MGGAC run on vanadium tetraphosphide (VP₄), slab model of the (001) surface, approx. thickness 8 Å, As instead of the outermost P finished: DOS within ~0.2 eV of E_F = 0.425 states/eV per atom
r2SCAN+D3(BJ) run on TaRh₃(0001) (P6₃/mmc), 19.9 Å thick film finished: DOS within ~0.2 eV of E_F = 0.679 states/eV per atom